GaAl2P2As (space group I-4m2) by GFN1-xTB (tight binding) (remark: without LO-TO splitting) → highest-frequency Γ mode without LO–TO splitting 400 cm⁻¹
Hf2 N1 (space group P-3m1, #164) by PBEsol (remark: without LO-TO splitting) → highest-frequency Γ mode without LO–TO splitting 519 cm⁻¹
Ge1 Sn7 (space group Cm, #8), at 2 GPa by r2SCAN (remark: without LO-TO splitting) → highest-frequency Γ mode without LO–TO splitting 222 cm⁻¹
Pb5 Si3 (space group Pm, #6) by MACE-MPA-0 (machine-learned potential) (remark: without LO-TO splitting) → highest-frequency Γ mode without LO–TO splitting 267 cm⁻¹
Pd1 Si2 Zr1 (space group R-3m, #166) by r2SCAN (remark: without LO-TO splitting) → highest-frequency Γ mode without LO–TO splitting 323 cm⁻¹
MgCd2ZnO4 (space group Amm2) by PET-OMat-S (machine-learned potential) (remark: without LO-TO splitting) → highest-frequency Γ mode without LO–TO splitting 493 cm⁻¹
Ge2 La1 Ru2 (space group I4/mmm, #139), keeping the LaCo2Ge2 lattice by PBEsol (remark: without LO-TO splitting) → highest-frequency Γ mode without LO–TO splitting 313 cm⁻¹
Sn5Ge4Si (space group Imm2), at 4 GPa by PBEsol (remark: without LO-TO splitting) → highest-frequency Γ mode without LO–TO splitting 356 cm⁻¹
VGe (space group P213) by HSE06 (remark: without LO-TO splitting) → highest-frequency Γ mode without LO–TO splitting 344 cm⁻¹
Al3 As3 Ga1 P1 (space group R3m, #160) by PET-OMAD-S (machine-learned potential) (remark: without LO-TO splitting) → highest-frequency Γ mode without LO–TO splitting 428 cm⁻¹
Hf1 O7 Si2 Ta1 (space group C2, #5) by r2SCAN (remark: without LO-TO splitting) → highest-frequency Γ mode without LO–TO splitting 1178 cm⁻¹
cubic CaTiO3 (space group Pm-3m, #221) by rigid-ion Morse (force field) (remark: without LO-TO splitting) → highest-frequency Γ mode without LO–TO splitting 752 cm⁻¹